Calculated properties

Compound  Symmetry  Case  Method  Result  experiment
gupeiite (triiron silicide)  -  -  r2SCAN-L  DOS within ~0.4 eV of E_F 0.817 states/eV per atom; spin polarization near the Fermi level -14.02 %; largest atomic spin magnetic moment 2.529 μB  ordered moment = 2.2 μB (DO3, for Fe, B site)
ScCu₂Zn₁₀  P1̄  neutral V_Zn defect (12-fold site), 26-atom cell  r2SCAN+D3(BJ)  DOS within ~0.4 eV of E_F 0.366 states/eV per atom  -